Calculations on neutral Se_{S} (site 2 of 2) in Hf₃ZrS₂Se₆ (P3m1) (periodic cell with 36 atoms) with DD-RSH-CAM yield a computed largest E_g near the Fermi energy of 1.128 eV and a computed electronic gap between occupied and empty levels of 1.128 eV.
With GGA-PBEsol, we obtain for Ni₈Al (I4/mmm) (remark: without LO-TO splitting) a highest optical phonon frequency at Γ of 345 cm^-1.
With r²SCAN, we obtain for a (101)-oriented surface of MnFe₂F₈ (I4̄2m) (13.0 Å thin film) (remark: not the ground state) an average nearest-neighbor distance of 1.905 Å, a film thickness (nucleus to nucleus) of 13.67 Å and a shortest interatomic contact of 1.756 Å.
With r²SCAN, we obtain for ordered Ba₀.₅Sr₀.₅ (P3̄m1) a V/N of 61 Å³ per atom.
Calculations on Y₂Ag₂MgGa₂ (C2/m) with GGA-PBEsol yield a ΔE_f of -0.4 eV atom⁻¹.
With WC, we obtain for Ti₆RuSi₁₁ (P1) (distant pair) a near-Fermi-level density of states (DOS, window half-width ≈ 0.4 eV) of 0.503 states/eV per atom.
With HSE, we obtain for the (100) surface of Ca5S4Se (C2/m) (11.6 Å film) a surface energy σ of 1.3 J m-2.
With r²SCAN, we obtain for Cs substituting for K in K2Pt (Fm-3m) (1 in 16) a ΔE_sub of -0.1 eV.
Calculations on a nanosheet of Zr₂Sn₃Se₁₀ (C2/m) (2 layers thick) with HSE12s yield a computed E_g (direct) of 1.563 eV.
Calculations on the (100) surface of BaSrRhO3 (C2/m) (19.6 Å film) with HSE12s yield a near-Fermi-level density of states (DOS, window half-width ≈ 0.2 eV) of 0.248 states/eV per atom.
With r²SCAN, we obtain for As_{Ti} in titanium disilicide (TiSi₂) (P3₂12) (1 out of 9) a near-Fermi-level density of states (DOS, window half-width ≈ 0.4 eV) of 0.386 states/eV per atom.
Calculations on Si3GeS8 (I-42m) with MACE-MPA-0+D3(BJ) (machine-learned potential) yield a bulk elastic modulus of 27 GPa.
With N12-SX, we obtain for In₄PAsSb₂ (P4̄m2) a computed largest E_g near the Fermi energy of 0.293 eV and a computed electronic gap between occupied and empty levels of 0.293 eV.
Calculations on a neutral Hg vacancy (next to 4 S) in Cd3Hg2S4Te (Imm2) (30-atom cell) with HSE yield a computed largest E_g near the Fermi energy of 1.233 eV and a computed electronic gap between occupied and empty levels of 0.000 eV.
With r²SCAN, we obtain for Co₄AgAl₅ (P4/mmm) a lattice constant a of 2.814 Å, a cell length c of 15.46 Å, a mass per unit volume of 6.490 g/cm3, an average nearest-neighbor distance of 2.478 Å and a shortest interatomic contact of 2.434 Å.
With r²SCAN, we obtain for a (110)-oriented surface of dipotassium hexafluoronickelate (K₂NiF₆) (Fm3̄m) (8.6 Å thin film) a surface energy σ of 0.2 J m-2.
With GGA-PBEsol, we obtain for a (110) slab of Pd₂Au₈Ag (thickness ≈ 8 Å, indices referred to the ordered cell, Hg substituted for the outermost Au) (remark: doubtful) a near-Fermi-level density of states (DOS, window half-width ≈ 0.2 eV) of 0.333 states/eV per atom.
With HSE, we obtain for a (100)-oriented surface of CaPtH₄ (Immm) (3.9 Å thin film) an electron affinity χ of 3.0 eV.
With r2SCAN+D3(BJ), we obtain for a nanosheet of OsOCl₂ (Immm) (2 layers thick) (remark: doubtful) a work function of 5.2 eV.
Calculations on a (110)-oriented surface of ordered In₀.₅Ga₀.₅Bi (C2/m) (12.8 Å thin film) with mBEEF yield a computed band gap of 0.0 eV.
With r²SCAN, we obtain for As substituting for Sb (5-fold site) in Sr2Rh4BiSb3 (C222) (1 in 9) a near-Fermi-level density of states (DOS, window half-width ≈ 0.4 eV) of 0.637 states/eV per atom.
With GGA-PBEsol, we obtain for a neutral C vacancy in Zr2AuC (P63/mmc) (32-atom cell) a near-Fermi-level density of states (DOS, window half-width ≈ 0.4 eV) of 0.710 states/eV per atom.
With MVS, we obtain for neutral Va_{Au} in CaAuCu₄ (F4̄3m) (periodic cell with 24 atoms) a near-Fermi-level density of states (DOS, window half-width ≈ 0.4 eV) of 0.358 states/eV per atom.
Calculations on V5InBC (Imm2) with r2SCAN+D3(BJ) yield a ΔE_f of -0.3 eV atom⁻¹.
With GGA-PBEsol, we obtain for the (10-10) surface of Y3RuGa3Ge2 (P-62m) (11.9 Å film) a computed band gap of 0.0 eV.
With GGA-PBEsol, we obtain for the (111) surface of RuIr3 (Pm-3m) (11.0 Å film) a surface energy σ of 2.8 J m-2.
With PET-OMat-S (machine-learned potential), we obtain for SrRuFeO₆ (P312) a lowest Γ-point phonon frequency excluding acoustic modes (imaginary reported as negative) of 114.5 cm^-1.
With AM05, we obtain for a neutral Cr interstitial in CrCdO6I (P312) (27-atom cell, from the pure elements) (remark: not the ground state; doubtful: it includes the strain energy of another functional's geometry) a formation energy of -2.3 eV.
Calculations on Sn5PbO8 (P-1) with DFT-LDA yield a ΔE_f of -1.5 eV atom⁻¹.
With BEEF-vdW, we obtain for neutral Ti_{Zr} in ordered Zr₀.₂Ti₀.₈Fe (P4/mmm) (40 atoms per supercell, pure elements as reference) (remark: doubtful: it includes the strain energy of another functional's geometry) a formation energy of -0.6 eV.
With GGA-PBEsol, we obtain for Co₂MgAl (I4/mmm) a near-Fermi-level density of states (DOS, window half-width ≈ 0.4 eV) of 1.114 states/eV per atom, a polycrystalline shear modulus in the Voigt-Reuss-Hill approximation of 97.01 GPa, a polycrystalline Young's modulus (Hill) of 239.1 GPa, a Hill-averaged Poisson ratio of 0.232, a polycrystalline P-wave velocity of 6.918 km s⁻¹ and a transverse elastic wave velocity in the polycrystal of 4.085 km s⁻¹.
Calculations on In_{Al} (site 3 of 3) in RuAl₆ (Cmcm) (1 out of 24) with HSE yield a near-Fermi-level density of states (DOS, window half-width ≈ 0.4 eV) of 0.224 states/eV per atom.